Computed values

We ran r²SCAN on cubic Laves phase LaRh<sub>2</sub> and found that its magnetic moment is 0.00 μ_B/atom.
We ran r²SCAN on orthorhombic NbON (niobium oxynitride) (space group Pca2<sub>1</sub>, No. 29) and found that its magnetic moment is 0.00 μ_B/atom.
When tetragonal NbZn<sub>2</sub>Ga (space group P4/mmm, No. 123) is calculated with r²SCAN, the magnetic moment is 0.00 μ_B/atom.
We ran r²SCAN on MoReSi2 (space group P4mm) and found that its magnetic moment is 0.00 μ_B/atom.
We ran r²SCAN on LiSi6C6 (space group P3m1) and found that its magnetic moment is 0.00 μ_B/atom.
We ran HSE on Cu2AgSnP7 (space group P21/m) and found that its magnetic moment is 0.00 μ_B/atom.
When rhombohedral Gd<sub>6</sub>WO<sub>12</sub> (space group R-3, No. 148) is calculated with r²SCAN, the magnetic moment is 0.00 μ_B/atom.
When Sm3Au3Bi4 (space group I-43d) is calculated with r²SCAN (remark: 4f moments left out), the magnetic moment is 0.00 μ_B/atom.
When cubic MgBeSi (space group F-43m, No. 216) is calculated with r²SCAN, the magnetic moment is 0.00 μ_B/atom.
We ran r²SCAN on cubic LaPt<sub>3</sub>Se<sub>4</sub> (space group Pm-3n, No. 223) and found that its magnetic moment is 0.00 μ_B/atom.
When VO(AsO4) (space group C2) is calculated with r2SCAN+U, the magnetic moment is 0.00 μ_B/atom.
We ran GGA-PBEsol on cubic Sc<sub>2</sub>NiIn (space group Fm-3m, No. 225) and found that its magnetic moment is 0.00 μ_B/atom.
We ran HSE on monoclinic La<sub>2</sub>Be<sub>2</sub>SiO<sub>7</sub> (space group P2<sub>1</sub>, No. 4) and found that its magnetic moment is 0.00 μ_B/atom.
We ran GGA-PBEsol on Sc3Ta3Au4 (space group P4/mmm) and found that its magnetic moment is 0.00 μ_B/atom.
When cubic KMoO<sub>3</sub> (space group Pm-3m, No. 221) is calculated with r²SCAN (remark: the magnetic order is undecided), the magnetic moment is 0.03 μ_B/atom.
When monoclinic BaLaC<sub>4</sub> (space group C2/m, No. 12) is calculated with r²SCAN, the magnetic moment is 0.00 μ_B/atom.
When trigonal YZr<sub>3</sub>MoTc<sub>7</sub> (space group P3m1, No. 156) is calculated with r²SCAN, the magnetic moment is 0.00 μ_B/atom.
When orthorhombic K<sub>2</sub>Se<sub>3</sub> (potassium triselenide) (space group Cmce, No. 64) is calculated with r²SCAN, the magnetic moment is 0.00 μ_B/atom.
We ran r²SCAN on MgTa2Se4 (space group Pnnm) and found that its magnetic moment is 0.00 μ_B/atom.
When cubic Al<sub>8</sub>SiSb<sub>6</sub>Te (space group F-43m, No. 216) is calculated with r²SCAN, the magnetic moment is 0.00 μ_B/atom.
We ran r2SCAN+rVV10 on orthorhombic MgSe<sub>2</sub> (space group Pnnm, No. 58) and found that its magnetic moment is 0.00 μ_B/atom.
When orthorhombic Ga<sub>2</sub>GeO<sub>5</sub> (space group Pnnm, No. 58) is calculated with r²SCAN, the magnetic moment is 0.00 μ_B/atom.
We ran rev-vdW-DF2 on hexagonal BaCa<sub>2</sub>Bi<sub>3</sub> (space group P6<sub>3</sub>/mcm, No. 193) and found that its magnetic moment is 0.00 μ_B/atom.
We ran r2SCAN+rVV10 on orthorhombic CoO(OH) (cobalt oxyhydroxide) (space group Pnma, No. 62) and found that its magnetic moment is 0.00 μ_B/atom.
When alpha-MoSi2 (space group I4/mmm) is calculated with r²SCAN, the magnetic moment is 0.00 μ_B/atom.
When orthorhombic NiPtO<sub>3</sub> (space group Pna2<sub>1</sub>, No. 33) is calculated with r2SCAN+U, the magnetic moment is 0.00 μ_B/atom.
We ran r2SCAN+rVV10 on trigonal Na<sub>2</sub>Sr<sub>2</sub>N (space group P-3m1, No. 164) and found that its magnetic moment is 0.00 μ_B/atom.
When hexagonal Tb<sub>2</sub>Ni<sub>6</sub>InAl<sub>9</sub> (space group P6/mmm, No. 191) is calculated with r²SCAN (remark: 4f moments left out), the magnetic moment is 0.00 μ_B/atom.
When In2GeTe (space group I-42d) is calculated with r²SCAN, the magnetic moment is 0.00 μ_B/atom.
When V<sub>2</sub>GeC MAX phase is calculated with r²SCAN, the magnetic moment is 0.00 μ_B/atom.
We ran r2SCAN+rVV10 on monoclinic KCdBSe<sub>3</sub> (space group Cc, No. 9) and found that its magnetic moment is 0.00 μ_B/atom.
We ran r²SCAN on tetragonal HfNb<sub>14</sub>O<sub>33</sub> (space group P-4m2, No. 115) and found that its magnetic moment is 0.00 μ_B/atom.